Simulation summary

HgCaO2 in #194, (11-20) face, 8.9-Å-thick slab by DFT-r2SCAN -> surface formation energy 0.69 J m⁻²
SnCaS2 in #129, (100) face, 8.1-Å-thick slab by DFT-r2SCAN -> surface formation energy 0.35 J m⁻²
hexagonal LaH3O3 in #176, (0001) face, 5.7-Å-thick slab by MS1 -> surface formation energy 0.59 J m⁻²
AgSnCl3 in R-3, (0001) surface, 12.0 Å film by LAK (remark: doubtful: it includes the strain energy of another functional's geometry) -> surface formation energy 0.09 J m⁻²
Cd4HgS3Te2 in Cm, (010) surface, 8.6 Å film by HISS (remark: doubtful: it includes the strain energy of another functional's geometry) -> surface formation energy 0.29 J m⁻²
GaCo3Mg2 in #194, (10-10) face, 12.6-Å-thick slab by DFT-HSE06 (remark: doubtful: it includes the strain energy of another functional's geometry) -> surface formation energy 1.39 J m⁻²
CoHfGe in #62, (001) face, 7.1-Å-thick slab by DFT-r2SCAN -> surface formation energy 2.44 J m⁻²
Mg2Au2Ag3 in C2/m, (100) surface, 4.4 Å film by MS0 (remark: doubtful: it includes the strain energy of another functional's geometry) -> surface formation energy 1.18 J m⁻²
HgK2Cl4 in #12, (001) face, 6.9-Å-thick slab by DFT-r2SCAN -> surface formation energy 0.14 J m⁻²
Cu2AgCa2 in #15, (010) face, 11.1-Å-thick slab by DFT-HSE06 (remark: doubtful: it includes the strain energy of another functional's geometry) -> surface formation energy 0.76 J m⁻²
Ga3RuY3Ge2 in #189, (10-10) face, 6.0-Å-thick slab by WC (remark: doubtful: it includes the strain energy of another functional's geometry) -> surface formation energy 1.38 J m⁻²
Zn2Pt3Ti2 in #166, (0001) face, 13.2-Å-thick slab by MACE-MPA-0 (machine-learned potential) -> surface formation energy 0.86 J m⁻²